Computed values

Within DFT (r2SCAN), As₈K₈O₃₁Sn₄ (P3) (spin-restricted) is found to have a density ρ of 3.66 g/cm³ and a cohesive energy of 4.29 eV atom⁻¹.

Cl₂Cs₂PdRb₂Te₂ (Cmmm) was studied in rev-vdW-DF2, where its density ρ equals 4.63 g/cm³.

K2TlGaTe4 (I-42m) was studied in r²SCAN+rVV10, where its density ρ equals 5.42 g/cm³, its E_hull (compound itself excluded from the hull) equals 8 meV/atom and its cohesive energy equals 2.90 eV atom⁻¹.

orthorhombic yttrium trifluoride (Pnma) was studied in DFT (r2SCAN), where its density ρ equals 5.06 g/cm³, its E_hull (compound itself excluded from the hull) equals -1051 meV/atom and its cohesive energy equals 6.18 eV atom⁻¹. Measurements on it find a density of 5.069 g/cm³ and a cohesive energy of 6.14 eV per atom (heats of formation).